Computed values

DFT (PBEsol) predicts that the CrAl12(001) surface in No. 204 (slab thickness = 11.2 Å) has a work function φ of 4.07 eV.
HSE06 hybrid DFT predicts that a Se substitutional on O (Se_O) in Ba2HfNbO6 in No. 139 (1-in-18 replacement) has a substitution energy of 5.40 eV.